crystal & theory & bond dissociation enthalpy at 298 K [kJ mol⁻¹] & ΔS$_{rxn}$ at 298 K and 1 bar [J/(mol K)] \\
\hline
gas-phase reaction GeFCl3 → GeCl3 + F & PBE0-D3(BJ) & 478.9 & 146 \\